First-principles data

- Si(100)-(2×1):Cl with one Cl on each dimer atom, etch step (*Ge)2SiCl2 + Cl2(g) → (*Ge)SiCl3 + *GeCl (Cl2 breaking the Si-Ge back bond; once the site has reacted with 1 Cl2; Ge in place of two of the site's Si neighbours), surface unit cell of 1.18 nm²: ωB97M-V//r2SCAN+rVV10 (remark: not checked against measurements; includes the strain of a crowded layer) adsorption energy before reaction (negative if bound) -0.18 eV, reaction energy ΔE_r from the isolated reactants to the product -2.65 eV